DFT results

We ran rigid-ion Morse (force field) on Al4GeO8 (C2/m) (-2% uniaxial strain along [100]) and found that its volume is 9.5 Å³ per atom.

When BeZnTe2 (Pmn21) is calculated with DFT-PBEsol, the static permittivity is 10.1.